{"compound": "ferroelectric orthorhombic hafnia", "system": "complex of an Y-on-Hf substitution and a Si-on-Hf substitution, charge 0, spin 1/2, about C1 symmetry, nucleus: O with 3 Hf at 2.08 to 2.22 Å and 1 O at 2.19 Å, 2.19 Å from the atom with the most spin", "method": "PBEsol on HSE06 geometries", "remark": "a lower, rearranged state exists; the electron may be partly the host's own", "¹⁷O isotropic hyperfine coupling constant [MHz]": -44.8, "anisotropic part b of the ¹⁷O hyperfine interaction (A∥ = a_iso + 2b) [MHz]": -54.6, "e²qQ/h for ¹⁷O [MHz]": -4.15, "∫(ρ↑ − ρ↓) dV over the atom's Voronoi cell [electrons]": 0.346}
{"compound": "α-aluminum oxide", "system": "complex of a H interstitial and a Zn-on-Al substitution, charge -1, spin 1/2, about C3 symmetry, nucleus: O with 4 Al at 1.82 to 2.03 Å, 4.27 Å from the atom with the most spin, mean of 3 alike", "method": "PBEsol on HSE06 geometries", "remark": "this charge is never the stable one", "¹⁷O isotropic hyperfine coupling constant [MHz]": -2.94, "anisotropic part b of the ¹⁷O hyperfine interaction (A∥ = a_iso + 2b) [MHz]": -0.55, "e²qQ/h for ¹⁷O [MHz]": 2.07, "∫(ρ↑ − ρ↓) dV over the atom's Voronoi cell [electrons]": 0.003}